DFT results

| formula | space group | case | theory | remark | result |
|---|---|---|---|---|---|
| cubic In7 Pd16 Zr6 | Fm3̄m, cubic | (331) slab | DFT-r2SCAN | - | surface energy σ 1.30 J/m^2 |
| monoclinic Rb12 S24 Sn1 Zn17 | C2, monoclinic | - | DFT-r2SCAN | - | crystal density 3.80 g/cm³; E_compound − E_competing phases 21 meV/atom; cohesive energy per atom 3.12 eV/atom |
| orthorhombic Cu1 Ge1 O5 Si1 | Pnma, orthorhombic | - | r2SCAN+U+rVV10 | - | shear modulus G 42 GPa; E-modulus 107 GPa |
| hexagonal Ac1 Ge3 | P6₃/mmc, hexagonal | - | DFT-r2SCAN | - | crystal density 7.82 g/cm³; cohesive energy per atom 4.24 eV/atom; density of states at the Fermi level 0.413 per eV per atom |
| orthorhombic Al1 Li5 Te4 | Pmmn, orthorhombic | - | optB86b-vdW | - | computed electronic band gap 2.31 eV |
| monoclinic Be1 Cd2 Te3 | Cc, monoclinic | - | DFT-HSE06 | - | p-type Fermi surface complexity factor calculated with the HSE06 hybrid functional 1.2; smallest eigenvalue of the HSE06 hole effective mass tensor 0.45 m₀; HSE06-calculated hole mass mh along the highest-mass direction 0.60 m₀; min[E_VB1(k) − E_VB2(k)] for the top two valence bands near the VBM (HSE06) 0.04 eV; assured hole complexity factor calculated with the HSE06 hybrid functional 1.2; assured HSE06 hole DOS effective mass 0.58 m₀ |
| rhombohedral H₇Si₁₄C₁₄O₃ | R3̄, rhombohedral | - | r2SCAN+rVV10 | no self-trapped carrier was found | self-trapping energy for holes 0.00 eV |
| cubic ordered Mg₀.₉₃₇₅Zn₀.₀₆₂₅O | Im3̄m, cubic | (211) slab | r2SCAN+rVV10 | - | surface energy σ 3.08 J/m^2 |
| AgVO4 | C2/c | - | r2SCAN+U | - | crystal density 3.80 g/cm³; E_compound − E_competing phases 127 meV/atom |
| triclinic Mn2 O5 Se1 | P1̄, triclinic | - | r2SCAN+U+rVV10 | - | crystal density 4.43 g/cm³; E_compound − E_competing phases 71 meV/atom |
| orthorhombic Cu1 I1 Mg1 S9 Zn8 | Pmc2₁, orthorhombic | - | r2SCAN+rVV10 | - | computed electronic band gap 1.47 eV |
| monoclinic Nb2 S9 Ti1 | P2₁/m, monoclinic | - | DFT-HSE06 | - | computed lowest direct bandgap 1.18 eV |
| Zn2Ti3O8 | P-1 | - | DFT-r2SCAN | - | net magnetization 0.00 μB per atom |
| monoclinic N11 Ta3 Zr5 | Cm, monoclinic | - | DFT-r2SCAN | - | crystal density 7.08 g/cm³; E_compound − E_competing phases 30 meV/atom; cohesive energy per atom 7.09 eV/atom; density of states at the Fermi level 0.18 per eV per atom |
| alpha-pentatantalum trisilicide | - | - | DFT-r2SCAN | - | net magnetization 0.00 μB per atom |
| hexagonal Co3 Ge1 Si2 | P6/mmm, hexagonal | H interstitial | DFT-r2SCAN | in a cell of 12 atoms | Eb of one added H atom 0.04 eV; lattice volume expansion due to a single hydrogen interstitial 1.6 Å^3 |